Computed values

vdW-DF gives a (11-20)-oriented ZnCdMg2O4 surface [R3m] (4.7 Å slab) a surface energy σ of 1.63 J/m².

DFT-PBEsol predicts that the (001) surface of cubic CsO4Cl [F-43m] (4.0 Å film) has a computed E_g^dir of 5.849 eV.

DFT-PBE predicts that a neutral Ti interstitial in barium titanium sulfide [Pm] (30-site supercell, all Δμ = 0 relative to the elemental phases) has an E_form of -0.34 eV.

DFT (LDA) gives a (11-20)-oriented CdPbSeTe surface [R3m] (8.7 Å slab) a conduction band minimum below the vacuum level of 3.71 eV.

DFT (LDA) predicts that a (010)-oriented titanium monosilicide surface [Cmmm] (16.4 Å slab) has a density of states N(E) averaged over approximately E_F ± 0.2 eV of 0.633 states/eV per atom.

DFT-PBEsol predicts that WAlN2 [P3m1] has a ΔH_f of -0.73 eV/atom.

DFT-PBEsol predicts that Te-site Se (3-fold site) in sylvanite (AgAuTe4) (1 out of 16) (remark: doubtful: the reference from which the result counts may be unsound) has an a of 8.799 Å, a b-axis length of 4.365 Å, a lattice parameter c of 10.05 Å and a per-atom volume change ΔV/V_0 of 0.551 %.

revPBE predicts that the (100) surface of HfO2 [P42/nmc] (5.4 Å film) has a conduction band minimum below the vacuum level of 2.14 eV. In experiments on HfO2 (phase not stated), the electron affinity is 2.7 eV.

DFT-PBE gives the (001) surface of galena (PbS) [Fm-3m] (6.0 Å film) a mean distance to the closest neighbouring atom of 2.692 Å, a z_max − z_min of the slab's atomic positions of 2.809 Å and a minimum distance between any two atoms of 2.692 Å.

DFT-PBEsol gives BeZnTa6Ga2 [Amm2] a density of states N(E) averaged over approximately E_F ± 0.4 eV of 0.515 states/eV per atom and a mixing enthalpy with respect to C2/m BeTa3Ga and C2/m ZnTa3Ga of -0.397 meV atom⁻¹.

DFT-PBEsol gives a neutral vacancy on the In sublattice in InScN2 [R-3m] (+2% equibiaxial strain in (0001) ∥ cubic {111}, supercell size: 28 atoms) (remark: doubtful: the moment doesn't fit the electron count, so bands are partly filled on this k-mesh) a net spin magnetisation per cell of 0.704 μ_B and a maximum site-projected spin moment of 0.074 μ_B.

HSEsol predicts that a neutral Na antisite on the Li site in Nb2LiNaO6 [R3] (simulation box of 40 atoms) has a computed largest gap near E_F of 4.623 eV and a computed energy gap between occupied and unoccupied states of 4.623 eV.

DFT-PBE gives the (110) surface of HfTi2N3 [I4/mmm] (8.7 Å film) a density of states N(E) averaged over approximately E_F ± 0.2 eV of 0.485 states/eV per atom.

DFT (LDA) gives MgCdZnO3 [Cm] an electron effective mass m* of 0.18 m_0.

DFT (r2SCAN) gives a (100)-oriented B19 PtTi surface (13.7 Å slab) a work function φ of 4.10 eV.

DFT-PBEsol predicts that W2GeSi3 [Cmmm] has an a of 6.459 Å, a b-axis length of 15.81 Å and a lattice parameter c of 3.229 Å.